[WC] orthorhombic Ti2MoWGe4Si4 in C222, orthorhombic: density of states within about 0.4 eV of the Fermi energy = 0.377 states/eV per atom
[AM05] monoclinic La3YLu2Sb3Bi3 in Cm, monoclinic: density of states within about 0.4 eV of the Fermi energy = 0.191 states/eV per atom